r2SCAN+U+rVV10 predicts that NaMnICl2 (No. 11) has a formation energy of -1.49 eV per atom.